Computed values

| formula | space group | system | method | remark | result |
|---|---|---|---|---|---|
| Ca3Y2Cu5O10 | #123 | - | DFT-r2SCAN | the magnetic order is undecided | magnetic moment 0.00 μB per atom |
| Zr3W3Sb4Te10 | #160 | (10-10)-oriented surface | r²SCAN+rVV10 | may be polar | specific surface energy 0.92 J m-2 |